Simulation summary

Task: estimate the r2SCAN+rVV10 result for the (110) surface of Tl2ZnSiS4 (space group I-4) (remark: perhaps lowered by a distortion).
Answer: specific surface energy 0.4 J/m²

Q: What does r2SCAN+rVV10 give for a (213) slab of silver lead magnesium sulfide Ag2PbMgS4 (space group I-4, no. 82) (remark: may be polar)?
A: The specific surface energy is 0.5 J/m².